1. orthorhombic Mn4FeNi3 in No. 47, -1% strain applied along the [010] axis: PBEsol DOS within ~0.2 eV of E_F 0.905 states/eV per atom, spin polarization P close to the Fermi level 9.25 %, maximum local spin moment 3.372 μ_B, strain energy 0.596 meV per atom, stress along the uniaxial loading direction (positive for tension) -1.661 GPa